[LDA] rhombohedral YScGa2N4 (No. 160): calculated smallest valence-to-conduction band gap at the same k-point = 1.007 eV
[r2SCAN] rhombohedral Sn4GeSeTe4 (No. 160): calculated smallest valence-to-conduction band gap at the same k-point = 0.454 eV